Calculated properties

Formula; Symmetry; System; Functional; Result
SnFe5; Cmmm; cell parameters taken from Fe5Ge; HSE06; magnetic moment per atom 2.34 Bohr magnetons per atom
ordered Sr0.5Ca0.5RuSi0.25Ge0.75; I4mm; -; PBEsol; "D(E) averaged from about 0.4 eV below to about 0.4 eV above EF 0.455 states/eV per atom; modulus of rigidity (Hill average) 37.99 GPa; VRH-averaged elastic modulus E 93.50 GPa; frequency of the highest optical mode at Γ in the computed cell 370.8 cm⁻¹; mixing energy relative to SrCaRu2Ge2 and SrCaRu2Si2 in the P4mm structure -3.777 meV per atom; Poisson's ratio (Hill) 0.231"